KTlCl2 in R3m, Eu substituting for K, 1 in 7
functional: PET-OMat-S (machine-learned potential)
ΔE_sub: -0.51 eV

TaRuRhNi in Pmmm, orthorhombic, Ag_Ru defect, 1 in 8
functional: r²SCAN
ΔE_sub: 0.93 eV

BaScSi in P4/nmm, tetragonal, Al_Si defect, 1 in 8
functional: mBEEF
remark: doubtful: it includes the strain energy of another functional's geometry
ΔE_sub: 0.83 eV

HfPd6Ag in P4/mmm, Cu substituting for Ag, 1 in 4
functional: GGA-PBEsol
ΔE_sub: 0.01 eV

Y2Zn4GaAl3 in P-4m2, tetragonal, Sn_Ga defect, 1 in 4
functional: r2SCAN+SOC
remark: doubtful: it includes the strain energy of another functional's geometry
ΔE_sub: 0.53 eV

Sr2CuO2Br in R-3m, I substituting for Br, 1 in 4
functional: GGA-PBEsol
ΔE_sub: 0.74 eV

SrRuIr2Ga4 in R-3m, rhombohedral, Ba_Sr defect, 1 in 4
functional: r2SCAN+SOC
remark: doubtful: it includes the strain energy of another functional's geometry
ΔE_sub: 0.36 eV

KLiS in P6_3/mmc, hexagonal, Bi_S defect, 1 in 8
functional: GGA-PBEsol
ΔE_sub: 3.71 eV

RuAl2 in Fddd, orthorhombic, Na_Al defect, 1 in 32
functional: r²SCAN
ΔE_sub: 3.96 eV

Nb6RuAu in Pm-3, cubic, Ag_Au defect, 1 in 4
functional: rev-vdW-DF2
remark: doubtful: it includes the strain energy of another functional's geometry
ΔE_sub: 1.40 eV

In5N2As3 in Cm, monoclinic, C_N defect, 1 in 6
functional: HSE
ΔE_sub: 1.96 eV

Ag3Cu3Sn2 in P4mm, tetragonal, Cd_Sn defect (next to 4 Ag and 8 Cu), 1 in 8
functional: GGA-PBEsol
ΔE_sub: -0.03 eV

YRh4Ga6 in P-6m2, hexagonal, Co_Rh defect (10-fold site), 1 in 12
functional: optPBE-vdW
remark: doubtful: it includes the strain energy of another functional's geometry
ΔE_sub: 0.95 eV

SrScPd2Al in I-4m2, tetragonal, Ga_Al defect, 1 in 5
functional: r²SCAN
ΔE_sub: -0.04 eV

BaLa2S4 in I-42d, tetragonal, Cl_S defect, 1 in 16
functional: r²SCAN
ΔE_sub: 0.57 eV

aluminum diboride (AlB2) in P6/mmm, hexagonal, Hf_Al defect, 1 in 18
functional: BEEF-vdW
remark: doubtful
ΔE_sub: -1.72 eV

YPtAg2 in I4/mmm, tetragonal, Cu_Ag defect, 1 in 18
functional: SevenNet-0 (machine-learned potential)
ΔE_sub: 0.18 eV

copper germanium telluride (Cu2GeTe3) in Cm, monoclinic, Ir_Ge defect, 1 in 5
functional: GGA-PBEsol
ΔE_sub: 0.85 eV

LaRh2GaGe in I4mm, tetragonal, Cu_Ga defect, 1 in 5
functional: r²SCAN
ΔE_sub: 1.42 eV

InGa5Sb6 in P-4m2, tetragonal, Cd_Ga defect (site 3 of 3), 1 in 10
functional: GGA-PBEsol
ΔE_sub: 0.60 eV

Th5Pb4 in P6_3/mcm, hexagonal, Sb_Pb defect (9-fold site), 1 in 16
functional: PET-OMat-S (machine-learned potential)
ΔE_sub: -1.07 eV

In5AlPSb5 in P1, Cd substituting for In (site 2 of 5), 1 in 20
functional: r2SCAN+SOC
remark: doubtful: it includes the strain energy of another functional's geometry
ΔE_sub: 0.35 eV

Ba2Au3Zn4Sn in C222, orthorhombic, Cd_Zn defect (site 2 of 3), 1 in 12
functional: rMS-RPBEl
remark: doubtful: it includes the strain energy of another functional's geometry
ΔE_sub: 0.09 eV

ScInS2 in P63/mmc, Te substituting for S, 1 in 16
functional: HSE
remark: doubtful: the cells may differ in a second way, such as a distortion that only some of them made, so their differences needn't come from the stated change
ΔE_sub: 1.01 eV